- Ta2PtSe6 (No. 12): rVV10 density of states within about 0.4 eV of the Fermi level 0.188 states/eV per atom
- SnVO2 (No. 166), substitutional indium on the tin site (In_Sn), 1 in every 7 substituted: r2SCAN meta-GGA (remark: doubtful: the run may have ended in a false, metastable or unconverged electronic or spin state) density of states within about 0.4 eV of the Fermi level 0.377 states/eV per atom, spin polarisation near the Fermi level 76.13 %, net spin moment of the cell 13.69 μB, largest spin moment on one atom 1.640 μB
- L21 AlNi2Hf: DFT-LDA density of states within about 0.4 eV of the Fermi level 0.652 states/eV per atom
- FeAg3F7 (Cmmm), neutral F vacancy (4-fold site), 33-atom cell: r2SCAN meta-GGA (remark: not the ground state; doubtful: the average over energy may be far from the value at the Fermi level itself, and can even change the other way) density of states within about 0.4 eV of the Fermi level 0.348 states/eV per atom, spin polarisation near the Fermi level 40.95 %